Calculated properties

r2SCAN+rVV10 predicts that Cs5KAsI3 (space group C2/m) has a crystal density of 3.85 g cm⁻³, an energy above the convex hull of competing phases of 38 meV per atom and an atomisation energy per atom of 2.46 eV/atom.
r2SCAN+U predicts that BaCuFeF$_6$ (space group R$\bar{3}$m, no. 166) (remark: the magnetic order is undecided) has a maximum local moment m$_{max}$ of 4.06 μB, a saturation magnetisation μ_0M_s of 0.40 T and an E(lowest non-FM order) − E(FM) of 1 meV per magnetic atom.
r2SCAN+DMFT at 600 K with a fixed double counting gives Ti$_2$MnCo (space group Fm$\bar{3}$m, no. 225) (double counting: fixed, bands: r2scan, kelvin: 600) a magnetic-ion share of the DMFT DOS at the gap edge where that share is smaller (0 if gapless or if a wide band sets the gap) of 0.00 %.
r2SCAN meta-GGA gives Pa$_3$C$_4$ (space group I$\bar{4}$3d, no. 220) a ΔH$_f$ of -0.17 eV/atom.
r2SCAN meta-GGA predicts that ScV2Ge (space group Cmcm) has a maximum local moment m$_{max}$ of 1.57 μB.
HSE06 hybrid DFT predicts that Ba6AuScHf2Ti2O18 (space group Immm) has a calculated bandgap energy of 2.76 eV.
r2SCAN+rVV10 gives Ga2PdZnTe5 (space group No. 194) a net magnetization of 0.00 Bohr magnetons per atom.
r2SCAN+rVV10 predicts that Hg$_2$TeI$_2$ (space group I$\bar{4}$2d, no. 122) has a volume of 39.0 Å^3/atom.
r2SCAN+rVV10 predicts that Zr$_2$SnSe$_5$ (space group P3m1, no. 156) has a net magnetization of 0.00 Bohr magnetons per atom.
r2SCAN+rVV10 gives B4AsP3 (space group P-43m) a volume of 12.1 Å^3/atom.
r2SCAN meta-GGA gives Mg$_2$MoO$_5$ (space group P$\bar{1}$, no. 2) a net magnetization of 0.00 Bohr magnetons per atom.
r2SCAN meta-GGA gives YInTiO$_5$ (space group P4/mmm, no. 123) a crystal density of 4.73 g cm⁻³, an energy above the convex hull of competing phases of 161 meV per atom and an atomisation energy per atom of 6.11 eV/atom.
r2SCAN+rVV10 predicts that BiRu$_2$O$_5$ (space group Pnma, no. 62) has a ΔH$_f$ of -1.16 eV/atom.
r2SCAN meta-GGA gives KCr3MnH12 (space group P1) a ΔH$_f$ of -0.06 eV/atom.
r2SCAN meta-GGA gives U2TiC2 (space group I4/mmm) a crystal density of 10.95 g cm⁻³, an energy above the convex hull of competing phases of 355 meV per atom, an atomisation energy per atom of 6.36 eV/atom and a DOS at E$_F$ of 0.92 per eV per atom.
r2SCAN+U predicts that Mn$_3$Fe$_3$Sc$_4$Cr$_2$O$_{18}$ (space group P31m, no. 157) has a crystal density of 4.61 g cm⁻³.
HSEsol predicts that CsLi$_3$TiS$_4$ (space group P$\bar{4}$3m, no. 215) has a ΔH$_f$ of -1.47 eV/atom.
HSE06 hybrid DFT predicts that Zr$_3$GeO$_8$ (space group P$\bar{4}$3m, no. 215) has a ΔH$_f$ of -3.13 eV/atom.
HSE06 hybrid DFT predicts that Ac4Ni4Hf3Sn4F8 (space group P3m1) has a calculated bandgap energy of 0.00 eV.
r2SCAN meta-GGA predicts that Ca$_3$Zr$_2$O$_4$ (space group P$\bar{3}$m1, no. 164) has a calculated bandgap energy of 0.00 eV.
r2SCAN meta-GGA predicts that Nb3MoN4 (space group P-6m2) has a volume of 10.7 Å^3/atom.
HSE06 hybrid DFT predicts that YMoO$_3$ (space group R3c, no. 161) has a HSE06-calculated average altermagnetic (AM) splitting of opposite-spin bands of 0.025 eV.
r2SCAN+U predicts that LiCu$_3$MnTeO$_6$ (space group C2, no. 5) has a maximum local moment m$_{max}$ of 4.24 μB, a saturation magnetisation μ_0M_s of 0.00 T and an E(lowest non-FM order) − E(FM) of -1 meV per magnetic atom.
r2SCAN meta-GGA gives Ti$_2$FeCoSi (space group C2/m, no. 12) (remark: the magnetic order is undecided) a net magnetization of 0.24 Bohr magnetons per atom.
r2SCAN meta-GGA predicts that Mn$_2$FeGa (space group P4/mmm, no. 123) has a crystal density of 7.35 g cm⁻³, an energy above the convex hull of competing phases of 35 meV per atom, an atomisation energy per atom of 3.61 eV/atom and a DOS at E$_F$ of 0.58 per eV per atom.
r2SCAN meta-GGA predicts that NdYSc2O6 (space group P21/m) has a ΔH$_f$ of -3.81 eV/atom.
r2SCAN meta-GGA predicts that Mo$_2$Fe$_2$GeSi (space group Pmc2$_1$, no. 26) has a shear modulus G of 88 GPa and a tensile modulus of 229 GPa.
BEEF-vdW gives LaCuAl (space group P-62m) a volume of 21.8 Å^3/atom.
Experiment gives Be2SiO4 (phenacite, R-3) a shear modulus of 98.9 GPa (single crystal, 298 K, isotropic average). r2SCAN meta-GGA gives Be2SiO4 (space group P21/m) a shear modulus G of 67.7 GPa and a tensile modulus of 153 GPa.
r2SCAN+DMFT at 600 K with a fixed double counting predicts that WMo (space group Cmmm) has a magnetic-ion share of the DMFT DOS at the gap edge where that share is smaller (0 if gapless or if a wide band sets the gap) of 0.00 %.
r2SCAN meta-GGA gives Ba$_2$CuZrN$_3$ (space group P4mm, no. 99) a ΔH$_f$ of -1.04 eV/atom.
HSE06+D3 gives Sb$_2$SiSe$_5$ (space group P$\bar{1}$, no. 2) a calculated bandgap energy of 1.64 eV.